Calculations on Si substituting for Ta at the (11-21) twin boundary in WC-type TaN (most stable site, one solute atom per 0.66 nm²) with r2SCAN meta-GGA yield a shortest Si-N distance from the solute of 1.80 Å, a Bader charge of the Si solute of 1.16 e and a Voronoi volume of the Si solute of 12.1 Å³.